DFT results

H at an interstitial site in amorphous InGaZnO₄ formed by cooling at 3 K/ps, 168-atom sample no. 7 by HISS (remark: a learned potential made the glass; not checked against measurements) → E_c − E(+1/-1) between the ground-state sites of the two charge states (q = -1: hydride only) -0.34 eV, depth of the thermodynamic transition level ε(+1/-1) below the CBM, using the most stable site for each charge -0.12 eV